monoclinic gallium(III) oxide, Ga-site Ag (Ag_Ga), Ga site, CN = 6 (O), d_avg = 2.00 Å, M = 1 μB (q = +1), 2 μB (q = 0) by DD-r²SCAN (remark: the host also self-traps holes; from an extrapolated curve; such barriers missed their lab check, and real ones can be far lower) -> hole capture barrier Eb (classical, CCD, initial charge state q = 0) 0.10 eV
monoclinic hafnia, Hf-site Ti (Ti_Hf), total magnetization (μB): 1 for q = +1, 0 for q = 0 by DD-r²SCAN (remark: the carrier changes its orbital on the way; the host also self-traps holes; from an extrapolated curve; such barriers missed their lab check, and real ones can be far lower) -> hole capture barrier Eb (classical, CCD, initial charge state q = 0) 0.05 eV, Marcus activation energy for hole capture by the defect in charge state 0 0.05 eV
diamond cubic Si (Fd-3m), Te on Si's site next to a vacancy of Si, net spin 1 μB at charge +1 and 2 μB at charge 0 by DD-r²SCAN (remark: the spin is unsure; the carrier changes its orbital on the way; from an extrapolated curve; such barriers missed their lab check, and real ones can be far lower) -> electron capture barrier Eb (classical, CCD, initial charge state q = +1) 0.42 eV, hole capture barrier Eb (classical, CCD, initial charge state q = 0) 0.11 eV
gallium nitride, Ru in an interstitial position (Ru_i), M_tot = 1 μ_B at q = +1, M_tot = 0 μ_B at q = 0, metastable state at q = 0 by HSE06 (remark: one charge is never the lowest (negative U); one charge would lose its carrier to a band; the carrier changes its orbital on the way; such barriers missed their lab check, and real ones can be far lower) -> electron capture barrier Eb (classical, CCD, initial charge state q = +1) 0.37 eV
InGaZnO4 (P2/m), Sn on Ga's site next to a vacancy of O, with its cations ordered, on the O site with 1 Ga + 3 In neighbours at a mean 2.15 Å, net spin 0 μB at charge +3 and 1 μB at charge +2, in a metastable form at charge +2 by r²SCAN (remark: one charge is never the lowest (negative U); the pair isn't bound at some charges; one vibration describes it poorly; from an extrapolated curve; such barriers missed their lab check, and real ones can be far lower) -> electron capture barrier Eb (classical, CCD, initial charge state q = +3) 0.00 eV, Marcus electron-capture barrier, q = +3 0.00 eV, Marcus activation energy for hole capture by the defect in charge state +2 0.08 eV
monoclinic zirconium dioxide, Zr-site Si (Si_Zr), total magnetization (μB): 1 for q = -1, 0 for q = -2 by DD-r²SCAN (remark: a lower electronic state was found; such barriers missed their lab check, and real ones can be far lower) -> electron capture barrier Eb (classical, CCD, initial charge state q = -1) 0.05 eV, Marcus electron-capture barrier, q = -1 0.07 eV
4H-silicon carbide (#186), Ta in an interstitial position (Ta_i), total magnetization (μB): 0 for q = +1, 1 for q = 0 by r²SCAN (remark: a lower electronic state was found; from an extrapolated curve; such barriers missed their lab check, and real ones can be far lower) -> electron capture barrier Eb (classical, CCD, initial charge state q = +1) 0.10 eV
beta-silicon nitride, H in an interstitial position (H_i), M_tot = 0 μ_B at q = +1, M_tot = 1 μ_B at q = 0, metastable state at q = 0 by HISS (remark: one charge is never the lowest (negative U); from an extrapolated curve; such barriers missed their lab check, and real ones can be far lower) -> electron capture barrier Eb (classical, CCD, initial charge state q = +1) 0.06 eV, Marcus electron-capture barrier, q = +1 0.12 eV